First-principles data

Q: What does r2SCAN+D3(BJ) give for Al4AsP3 (#156)?
A: The hole effective mass (harmonic mean over directions) is 0.397 m₀.

Q: What does rMS-RPBEl give for NaCl-type GaTe (-1% uniaxial strain along [111])?
A: The near-Fermi-level density of states (DOS, window half-width ≈ 0.2 eV) is 0.391 states/eV per atom, the mean carrier speed at the Fermi energy is 11.70 10⁵ m/s, the E(ε) − E(0) is 0.110 meV atom⁻¹ and the uniaxial normal stress (compression negative) is -0.214 GPa.